Calculated properties

Q: What does optB88-vdW//rev-vdW-DF2 give for SiH3Cl* → SiH2Cl* + H* on F-precovered, Si-terminated tetragonal MoSi2(112) (14.5 F/nm²) (1.24 nm² cell) (remark: the same calculation in rev-vdW-DF2 missed its lab check on clean surfaces' barriers; the layer has a lower arrangement that the search missed; the surface itself rearranges; the layer rearranges into a higher form than its reference, and a lower one may exist; may include a further rebuilding of the surface; it binds differently on the clean surface)?
A: The transition-state destabilisation relative to the clean surface, both energies referenced to the gas (positive = less stable) is 0.97 eV.

Task: estimate the r2SCAN+rVV10 result for 6.25 cat.% La + 3.12 cat.% Si co-doped tetragonal ZrO2 (P42/nmc) with compensating O vacancies on 1.56% of O sites (stress-free, one quasi-random Zr29La2SiO63 cell) (remark: not checked against measurements).
Answer: mean high-frequency relative permittivity 5.00

Task: estimate the r²SCAN result for TiN [Fm-3m] (in tension along [211], other stresses relaxed) (remark: not checked against measurements).
Answer: engineering strain corresponding to the ideal tensile strength 15 %

Q: What does r2SCAN+rVV10 give for ClF3 adsorbed on bare rutile-phase SnO2(110) (coverage 0.78 per nm², intact) (remark: at best metastable, as a reacted form is lower in r2SCAN+rVV10)?
A: The total Bader charge summed over the adsorbate atoms, net of nuclear charge is 0.01 e and the adsorption-induced vacuum level shift is -0.73 eV.

Q: What does HSE give for Na on the Ga site in monoclinic Ga2O3 (on the 4i site with 6 O neighbours at a mean 1.99 Å) (remark: the host's gap may be too narrow)?
A: The transition level (3+/+) above Ev is 0.35 eV, the transition level (3+/+) below Ec is 3.88 eV, the transition level (+/−) above Ev is 0.75 eV, the transition level (+/−) below Ec is 3.47 eV, the double acceptor level (−/2−) above Ev is 1.45 eV and the double acceptor level (−/2−) below Ec is 2.78 eV.

Task: estimate the HISS result for Hg on the Zr site in monoclinic O2Zr (net spin 0 μB at charge 0 and 1 μB at charge -1, in a metastable form at charge 0) (remark: a lower electronic state was found; one charge is never the lowest (negative U); the carrier changes its orbital on the way; such barriers missed their lab check, and real ones can be far lower).
Answer: ΔEb for e⁻ capture (Marcus), initial charge state 0 1.56 eV

Task: estimate the r2SCAN+rVV10 result for H2O adsorbed on fluorinated bixbyite In2O3(111) with 3.4 bridging F per nm² (coverage 0.56 per nm², intact).
Answer: energy cost of deforming the surface to its adsorbed geometry 0.16 eV, ΔE_def of the adsorbate 0.05 eV, adsorbate-surface interaction energy relative to the deformed fragments -1.44 eV, dispersion component of the adsorption energy from the nonlocal correlation functional -0.12 eV, zero-point energy change upon adsorption (ΔZPE) 0.11 eV and harmonic wavenumber of the highest-frequency adsorbate mode 3781 cm⁻¹

Q: What does HSE06 on r2SCAN geometries give for an O atom (bonded to 1 In and 4 Zn at 2.00 to 2.42 Å) in amorphous phase of In-Ga-Zn-O with 2:1:1 cation stoichiometry (defect-free, quenched sample 4) (remark: such values missed their lab check; a learned potential made the glass)?
A: The nuclear quadrupole coupling constant C_Q of ¹⁷O is 1.84 MHz.